{"compound": "quartz (SiO2)", "space_group": "#154", "system": "C(Si)-Ga(Si) pair, charge -1, C1 symmetry, local vibrational mode: the highest of 5, mainly a stretch of O-C", "method": "r2SCAN", "remark": "its lab check passed, but had no case like this; may lie within the host's longitudinal optical band", "wave number within the harmonic approximation [1/cm]": 1239}
{"compound": "2×1 Si(001) surface (clean except at the reaction site)", "system": "band of the Si-H stretch of SiH bonded to three Si (2 modes per cell) at the reacting site before the step H* + H* → H2(g) (at the two atoms of one dimer (Si-H and Si-H)), supercell cross-section 2.4 nm²", "method": "PBEsol", "mean harmonic wavenumber weighted by IR intensity [1/cm]": 2098}